Simulation summary

Within DFT-PBE, InGaPAs (R3m) (+2% (0001) biaxial strain, out-of-plane dimension fixed) is found to have a mean distance to the nearest neighbour of 2.488 Å, a shortest distance from Ga to its first shell of neighbours of 2.398 Å and a longest distance from Ga to its first shell of neighbours of 2.564 Å.
Within DFT-PBEsol, MnCo (P4/mmm) (-3% (110) biaxial strain, out-of-plane dimension fixed) is found to have a mean distance to the nearest neighbour of 2.360 Å, a shortest distance from Co to its first shell of neighbours of 2.360 Å and a longest distance from Co to its first shell of neighbours of 2.396 Å.
Within DFT (LDA), ordered AlAs0.5Sb0.5 (R3m) (sheared by +3% between the [1-100] and [0001] axes) is found to have a mean distance to the nearest neighbour of 2.500 Å, a shortest distance from Al to its first shell of neighbours of 2.450 Å and a longest distance from Al to its first shell of neighbours of 2.646 Å.
Within DFT-PBEsol, Sr2HfTiN4 (C2/m) (same cell size and shape as Sr2HfZrN4) is found to have a mean distance to the nearest neighbour of 2.312 Å and a mean distance from the Ti site to its 6 nearest neighbours of 2.212 Å.